Task: estimate the r2SCAN+U result for Ni9Si2O15 in No. 1.
Answer: formation energy per atom -1.48 eV atom⁻¹

Task: estimate the r2SCAN+U result for VMnO3 in No. 141.
Answer: site magnetic moment (max.) 4.01 Bohr magnetons, μ_0M_s 0.94 T and energy change from FM to the most stable non-FM ordering 6.6 meV per magnetic atom

Task: estimate the r²SCAN result for Al14Ag3Ca2 in No. 160.
Answer: crystallographic density D_x 3.75 g cm⁻³, cohesive energy E_c 3.42 eV atom⁻¹ and N(E_F) 0.419 per eV per atom

Q: What does GGA-PBE give for Li5SeBr3 in No. 156?
A: The theoretical minimum vertical gap between the valence and conduction bands is 3.24 eV.